First-principles data

When a Ga atom (bonded to 4 O; 1.86 Å from the defect) at an O vacancy (charge +2; the missing O was bonded to 3 Ga; nearest metals Ga at 1.9 Å, Ga at 2.1 Å, Ga at 2.4 Å, Ga at 3.3 Å and Ga at 3.3 Å) in amorphous In-Ga-Zn oxide (In:Ga:Zn = 1:3:2) is calculated with HSE06 on r2SCAN geometries (remark: such values missed their lab check; a learned potential made the glass; includes a lasting rearrangement of the glass), the ⁷¹Ga quadrupolar coupling constant C_Q is 27.6 MHz. We ran HISS on Ir_Si in 3C-SiC (No. 216) (net spin 0 μB at charge +1 and 1 μB at charge 0) (remark: the carrier changes its orbital on the way; from an extrapolated curve; such barriers missed their lab check, and real ones can be far lower) and found that its Eb,n (classical, CC diagram, q = +1 before capture) is 0.06 eV. When the aqueous cleavage of the Si-Br bond of Si(SiH3)3-Br (a cluster model of silicon after a halogen's etch) by water (4 further explicit waters, in pure water, associative path) is calculated with PBE0-D3(BJ)/SMD//B3LYP-D4 (remark: this method missed its lab check; the change with temperature is unreliable; rough, as its top isn't a saddle), the per-bond log10 TST rate (rate in s⁻¹) in water alone at T = 80 °C is 5.7 and the per-bond log10 TST rate (rate in s⁻¹) in water alone at T = 160 °C is 5.6. We ran ωB97M-V/SMD//B3LYP-D4 on the fourth transition state in the aqueous cleavage of the Si-N bond of Si(NH2)F2-NHSiH3 (a cluster model of silicon nitride) by HO2⁻ (keeping its O-O bond) (3 further explicit waters, etchant at 1 mol/L, associative path; at this point: H transfer) and found that its WBI of the Si–N bond to the leaving group is 0.50, its IAO atomic charge at the Si centre is 1.85 e and its charge of the departing N atom in the intrinsic atomic orbital basis is -1.04 e. We ran DFT-r2SCAN on an O atom (bonded to 1 Ga and 2 Zn; 1.73 Å from the defect) at interstitial H (charge -1; as a hydroxyl; nearest metals Zn at 2.3 Å, Zn at 2.3 Å, Ga at 2.4 Å, Zn at 2.4 Å and Zn at 2.6 Å) in amorphous Ga-Zn-O with Ga:Zn = 1:5 (remark: not checked against measurements; a learned potential made the glass; it may ionize in a larger cell; metals trap two of the electrons, and in HSE06 such forms are almost never as stable as charge +1; without the cell's charged background, about 0.2 eV higher per unit of positive charge; with the core hole its sign may differ) and found that its O 1s binding energy shift in the initial-state approximation, relative to the O mean in the pristine film is -0.14 eV and its initial-state oxygen 1s core-electron binding energy minus that of the same atom without the defect is 0.09 eV. When the aqueous oxidation of the Si-Si bond of Si(OH)3-SiH2F (a cluster model of silicon) by HO2⁻ (3 further explicit waters, etchant at 1 mol/L, multistep oxidation) is calculated with PBE0-D3(BJ)/SMD//B3LYP-D4 (remark: this method missed its lab check), the G(reactant complex) − G(separated reactants) at 25 °C is -18.3 kJ mol⁻¹, the Gibbs free energy difference ΔG at 25 °C of transition state 1 (Si-O formation accompanied by H transfer) with respect to the sum of the isolated reactants is -11.3 kJ mol⁻¹, the intermediate Gibbs free energy w.r.t. reactants at infinite separation (unbroken bond, 25 °C) is -41.5 kJ mol⁻¹, the Gibbs free energy of TS2 (Si–O bond formation, Si–Si and O–O bond cleavage, 3 H transfers) relative to the separated reactants at 25 °C is -14.3 kJ mol⁻¹ and the Gibbs free energy of the product complex relative to the separated reactants at 25 °C is -587.6 kJ mol⁻¹. We ran transition-state theory on RPBE with r2SCAN+rVV10's prefactor on a W adatom on Nb(110) (remark: the same calculation in r2SCAN+rVV10 missed its lab check on barriers) and found that its per-path rate constant for hopping in the lowest-barrier direction at 25 °C is 2200 s⁻¹, its per-path rate constant for hopping in the lowest-barrier direction at 100 °C is 130000 s⁻¹, its per-path rate constant for hopping in the lowest-barrier direction at 250 °C is 1.4e+07 s⁻¹ and its per-path rate constant for hopping in the lowest-barrier direction at 400 °C is 1.8e+08 s⁻¹. When the removal of one surface atom as CCl4(g) on diamond(111), with one H on each top C atom, after replacing 4.6 H per nm² by Cl (0.88 nm² cell) is calculated with r2SCAN+rVV10 (remark: not checked against measurements; an upper bound), the minimum removal energy over the sites sampled, any ligands coming from the surface is 11.82 eV. We ran r2SCAN+rVV10 on the reaction O-H* + O-Ni(acac)* → (O)2Ni* + Hacac (later ligand exchange; following O-H* + Ni(acac)2 → O-Ni(acac)* + Hacac; the grafted Ni is bonded to one O, one OH and one Si of the surface) on a-SiO2 with 4.1 OH/nm² (1.45 nm² cell) (remark: a structure isn't fully relaxed; one patch of a glass that a learned potential made) and found that its ZPE correction to Ea is -0.16 eV. When the etch step (*Si)3SiCl + H2O(g) → (*Si)2SiCl(OH) + *SiH (H2O breaking the Si-Si back bond) on Si(111):Cl (1 Cl per top Si) (1.15 nm² cell) is calculated with HSE06-D3(BJ)//r2SCAN+rVV10 (remark: not checked against measurements), the adsorption energy of the pre-reaction complex (negative if exothermic) is -0.11 eV and the ΔE (separated reactants → product) is 0.56 eV. When the gas-phase dissociative ionization e⁻ + CrCp(CO)(NO) → CrCp(CO) + NO⁺ + 2 e⁻ is calculated with ωB97M-V//ωB97X-D3(BJ) (remark: not checked against measurements; spin-contaminated), the thermodynamic threshold (T = 0 K) is 11.11 eV. When the product complex of the gas-phase ligand exchange Rh(CH3)3F3 + Al(CH3)3 → Rh(CH3)4F2 + Al(CH3)2F (doublet) is calculated with ωB97X-D3(BJ), the r_F–Al (extra reactant–reactant bond) is 1.78 Å, the F-Al Mayer bond order (extra bond between the reactants) is 0.64, the q_Hirshfeld (first reactant fragment) is -0.01 e and the net spin population on the first reactant fragment is 0.96.